DFT results

Ba3SrBi2In2S10 (Cm) by HSE06 (remark: doubtful: it includes the strain energy of another functional's geometry) → Ba2BiInS5–Sr2BiInS5 mixing energy (Cmc21 endmembers as reference) 0.502 meV/atom